Calculated properties

SbAsS3 (No. 14)
functional: r²SCAN+rVV10
D_calc: 3.88 g/cm3
energy relative to competing phases: 24 meV/atom
cohesive energy E_c: 3.24 eV atom⁻¹
measured: density = 3.98 g/cm³ (getchellite, synthetic, X-ray density)

SrBi2NiSe5 (P3)
functional: r²SCAN
D_calc: 6.22 g/cm3
energy relative to competing phases: 74 meV/atom
cohesive energy E_c: 3.40 eV atom⁻¹
density of states at the Fermi energy: 0.39 per eV per atom

SnPtO (No. 2)
functional: r²SCAN+rVV10
D_calc: 11.96 g/cm3
energy relative to competing phases: 78 meV/atom
density of states at the Fermi energy: 0.19 per eV per atom

NbSc4B4O3 (No. 164)
functional: r²SCAN
D_calc: 4.89 g/cm3
energy relative to competing phases: 36 meV/atom
cohesive energy E_c: 6.71 eV atom⁻¹
density of states at the Fermi energy: 0.26 per eV per atom